According to WC, CsLi2F3 in No. 71 has a mean atomic volume of 13.2 A^3/atom.